Within GGA-PBE, HfZrNi2Sn2 (space group R3m, no. 160) (remark: doubtful: it includes the strain energy of another functional's geometry) is found to have a formation energy of -0.58 eV/atom. A sheet of AgBiPCl (space group R3m) (1 layer) was studied in r2SCAN+D3(BJ), where its formation energy equals -0.11 eV/atom. silicon dioxide (space group P6422, no. 181) was studied in LDA (remark: doubtful: it includes the strain energy of another functional's geometry), where its formation energy equals -3.03 eV/atom. In the lab, SiO2 (alpha, P3121) shows a formation enthalpy of -910.94 kJ/mol (298 K). Within GGA-PBEsol, Mo3CP2 (space group R32, no. 155) is found to have a formation energy of -0.40 eV/atom.